First-principles data

CoWP(001) surface (Pnma, orthorhombic), 10.0 Å film; LDA (remark: doubtful: it includes the strain energy of another functional's geometry); surface energy: 2.94 J/m^2
Nb2RuPt(110) surface (P4/mmm, tetragonal), 4.0 Å film; PET-OMat-S (machine-learned potential); surface energy: 2.23 J/m^2
PdNiGeSi(010) surface (Pmc2_1, orthorhombic), 5.9 Å film; LDA; surface energy: 1.90 J/m^2
PbGeO4(010) surface (Cmmm, orthorhombic), 10.3 Å film; SevenNet-0 (machine-learned potential); surface energy: 0.67 J/m^2
W2MoSi6(100) surface (C2/m, monoclinic), 5.9 Å film; PBE (remark: doubtful: it includes the strain energy of another functional's geometry); surface energy: 2.43 J/m^2
Ti2AuCu(110) surface (P4mm, tetragonal), 9.0 Å film; PW91 (remark: doubtful: it includes the strain energy of another functional's geometry); surface energy: 1.57 J/m^2
PtCoSi4(11-20) surface (R-3m, rhombohedral), 3.9 Å film; PBEsol; surface energy: 1.59 J/m^2
HfZrCN (R3m), (11-20) surface, 6.5 Å film; PBEsol; surface energy: 3.37 J/m^2
zinc-blende indium monoantimonide(110) surface, 9.2 Å film; r²SCAN; surface energy: 0.44 J/m^2
iron dichloride(100) surface (P4_2/mnm, tetragonal), 11.9 Å film; PBE (remark: not the ground state); surface energy: -0.01 J/m^2
nickel trialuminide(010) surface (Pnma, orthorhombic), 11.1 Å film; PBEsol (remark: doubtful: it includes the strain energy of another functional's geometry); surface energy: 1.70 J/m^2
TaNbW2 (C2/c), (001) surface, 6.9 Å film; LDA (remark: doubtful: it includes the strain energy of another functional's geometry); surface energy: 3.43 J/m^2